First-principles data

| Compound | Space group | System | Method | Result |
|---|---|---|---|---|
| Zr3InN | Pm-3m, No. 221 | -2% uniaxial strain along [001] | AM05 | uniaxial stress (+ tensile, − compressive) -1.234 GPa |
| SrSi4O9 | P-6c2 | - | DFT (r2SCAN) | enthalpy of formation -3.11 eV atom⁻¹ |
| VNbCN | C2/m, No. 12 | - | PBEsol+DMFT | calculated band-gap energy 0.00 eV |
| MnIrCoSn | F-43m, No. 216 | - | DFT (PBEsol) | atomic volume 14.2 A^3/atom |